Cu3AuAg2In4Sn2 (space group No. 42) / r2SCAN+SOC (remark: doubtful: it includes the strain energy of another functional's geometry) / energy of mixing from Au2AgIn2Sn and Cu2AgIn2Sn in the P-4m2 structure 1.551 meV/atom